Calculated properties

According to r2SCAN meta-GGA, erbium on the lithium site in ferroelectric LiTaO₃ (remark: this charge state isn't settled) has a distance from the Er atom to its nearest neighbour, O (charge +1) of 2.12 Å and a displacement of the Er atom from the lattice site (charge +1) of 0.31 Å.
According to DD-RSH-CAM, erbium on the zirconium site in Pb₂ZrTiO₆ (space group R3m) (remark: this charge state isn't settled) has a distance from the Er atom to its nearest neighbour, O (charge +3) of 2.15 Å, a displacement of the Er atom from the lattice site (charge +3) of 0.27 Å, a distance from the Er atom to its nearest neighbour, O (charge -1) of 2.13 Å and a displacement of the Er atom from the lattice site (charge -1) of 0.15 Å.